At the HSE06 level, interstitial C in monoclinic HfO2 (P21/c) (charge +1, spin 1/2, about C1 symmetry, nucleus: Hf with 7 O at 2.07 to 2.22 Å and 1 C at 2.39 Å, 2.39 Å from the atom with the most spin) (remark: the isotropic part lacks core polarization) shows a principal component of A(¹⁷⁷Hf) with the smallest absolute value of -13.8 MHz, a principal component of A(¹⁷⁷Hf) with the second-largest magnitude of -24.3 MHz and a principal component of A(¹⁷⁷Hf) with the largest absolute value of -26.1 MHz.